{"compound": "Al6Ga2Co", "space_group": "Immm, No. 71", "method": "r2SCAN meta-GGA", "G-modulus [GPa]": 48.6, "Young modulus [GPa]": 123, "Poisson ratio": 0.27, "ρ [g/cc]": 3.92, "bulk modulus [GPa]": 89.5, "universal elastic anisotropy index": 1.4}